Computed values

Crystal; Case; Functional; Remark; Minimum Si–Ni bond length [Å]; Length of the longest silicon–nickel bond [Å]; Bond distance R(Si–Si) [Å]; Silicon–chlorine bond distance to the adsorbate [Å]; Silicon–hafnium bond distance to the adsorbate [Å]
pristine NiSi(010) in the Pnma setting with b as the smallest lattice parameter; "surface Si atom (bonded to 4 Ni and Si, and to Cl and Hf of the adsorbate; 0.1 Å below the adsorbate-free surface's top heavy atom) beside intact adsorbed HfCl4, coverage = 0.89/nm2"; r²SCAN+rVV10; "the thin slab distorts; the surface is metastable, as it has a lower form"; 2.32; 2.44; 2.50; 2.25; 3.08